DFT results

Task: estimate the rVV10 result for a 2D sheet of S1 Sb2 Te2 (R-3m) (1L).
Answer: cleavage energy 0.42 J/m2

Q: What does PET-MAD-S 1.6+D3(BJ) (machine-learned potential) give for a 2D sheet of rhombohedral As2Te3 (1L)?
A: The cleavage energy is 0.38 J/m2.

Task: estimate the HSE06+D3 result for a 2D sheet of indium gallium selenide (In7GaSe8) (R3m) (2L).
Answer: cleavage energy 0.19 J/m2

Task: estimate the r2SCAN+D3(BJ) result for a sheet of AsP5 (Cm) (2 layers).
Answer: cleavage energy 0.44 J/m2

Task: estimate the rVV10 result for a 2D sheet of Cl2 Cr1 O2 Tl1 (Pmm2) (2L).
Answer: cleavage energy 0.31 J/m2

Q: What does HSE06+D3 give for a 2D sheet of Si1 Te1 (Cmc21) (1L)?
A: The cleavage energy is 0.21 J/m2.

Task: estimate the LDA result for a 2D sheet of bismuth telluride (Bi2Te3) (R3m) (3L).
Answer: cleavage energy 0.28 J/m2

Q: What does rVV10 give for a 2D sheet of Ga3 In1 Se3 Te1 (Cm) (1L)?
A: The cleavage energy is 0.31 J/m2.

Q: What does r2SCAN+D3(BJ) give for a sheet of Mg2VBr6 (C2/m) (2 layers)?
A: The cleavage energy is 0.22 J/m2.

Task: estimate the HSE06+D3(BJ) result for a 2D sheet of F1 Se1 Te1 (P-1) (1L).
Answer: cleavage energy 0.48 J/m2

Task: estimate the rVV10 result for a sheet of RhPCl2 (P3m1) (1 layer).
Answer: cleavage energy 0.35 J/m2

Q: What does rVV10 give for a sheet of Hf3Te2 (I4/mmm) (3 layers)?
A: The cleavage energy is 0.58 J/m2.